Simulation summary

formula	space group	system	theory	remark	result
monoclinic BaCuSi2P3	#11	(001) face, Ba termination above 2 P	DFT-r2SCAN	-	outward relaxation of surface Ba atoms relative to the slab center -0.51 Å
orthorhombic potassium oxopentachlororhenate(V)	#62	(100) face, a half-occupied layer of Cl termination above Cl, from the bulk band edges	DFT-HSE06	-	E_vac − E_CBM 4.12 eV
C14 TiZn2	P63/mmc	(10-11) surface, ending in half a plane of Zn over 2 Zn	DFT-r2SCAN	-	workfunction 4.26 eV
Ti3Al	Pmmn	dilute Sn solute	DFT-r2SCAN	it replaces Al	heat of solution ΔH_sol at the solubility limit 0.08 eV; ΔV on adding the solute 5.3 Å³ per solute atom
tetragonal copper magnesium oxide (Cu2MgO4)	#88	N_O center	DFT-HSE06	-	(0/+) defect level above the top of the valence band 0.88 eV; (0/+) defect level below the bottom of the conduction band 1.23 eV
In2Cr3F8	P-1	(121) surface, ending in 4 F over InCr	r2SCAN+U+rVV10	-	energy of occupied surface states above the valence band maximum 0.11 eV; isotropic surface stress f (tensile positive) 0.1 N/m
β-mercury sulfide	-	Pr_Hg center, under the most favorable growth conditions for the defect	r2SCAN+rVV10 with HSE06 band edges	-	defect formation energy ΔHD,q (q = +1, EF = EV) 0.41 eV; defect formation energy ΔHD,q (q = 0, EF = EV) 0.80 eV
ordered zinc-blende Si0.5Ge0.5	-	Br_i migration, q=+1	RPA+ on r2SCAN's orbitals	At the highest saddle the closed shell isn't the lowest electronic state; r2SCAN's gap at that k-point is only 0.34 eV in one structure, and the RPA is unsure at small gaps; not checked against measurements	3D migration barrier 1.81 eV